amorphous SiO2 with a surface OH density of 4.1 nm⁻², C atom (in a molecule with no bond to the surface; bonded to H, 2 C and Ru; C-C 1.42 Å, C-Ru 2.22 Å; one of 6 alike) of intact adsorbed (benzene)(1,3-cyclohexadiene)ruthenium, coverage = 0.69/nm2 by PBEsol ΔSCF on r2SCAN+rVV10 geometries (remark: its lab check passed, but had no case like this; one small patch, and a learned potential made the glass; the surface is metastable, as it has a lower form) -> core-level C 1s binding energy (from the vacuum level of the adsorbate-free surface, calibrated to one measured line) 290.19 eV